DFT results

1. Al3Cu intermetallic [Pm-3m]: DFT-PBE (remark: doubtful) ΔE_mix vs. Fm-3m Cu and Fm-3m Al -43.87 meV per atom